Q: What does GGA-PBE give for a film with its surfaces parallel to the (110) planes of ZnO (~10 Å thick, outermost Zn replaced by Cu)?
A: The nearest-neighbor distance averaged over all atoms is 1.934 Å, the out-of-plane distance between the outermost atoms is 8.123 Å and the nearest-neighbor distance between a substituted site and the rest of the film is 1.840 Å.